First-principles data

## Zn4NbSc (F-43m)
vdW-DF results
D(E) averaged from about 0.2 eV below to about 0.2 eV above EF: 1.478 states/eV per atom

## wurtz-kesterite copper zinc silicon sulfide, (001) plane strained biaxially by -4.5%
MACE-MPA-0 (machine-learned potential) results
strain energy: 30.61 meV/atom
mean in-plane normal stress in the tension-positive convention: -5.731 GPa